Calculated properties

Compound & Symmetry & System & Functional & Theoretical band gap [eV] \\
\hline
potassium tantalum bismuth oxide (K$_3$Ta$_2$BiO$_9$) & P$\bar{3}$m1 & - & HSE06 & 2.96 \\
SnScSbTe$_4$ & R3m & uniaxial strain ε = +1% along [0001] & HSEsol & 0.65 \\